Simulation summary

- ZrMnS$_{3}$ (P2$_{1}$/m), (001) surface, 14.4 Å film: r2SCAN net magnetic moment μ 1.00 μB/atom
- ZnNi$_{4}$ (I4/m), (110) surface, 11.8 Å film: HSE06 net magnetic moment μ 0.62 μB/atom